We ran rMGGAC on Be2Br3I in Cm and found that its electron band mass is 0.85 m_e.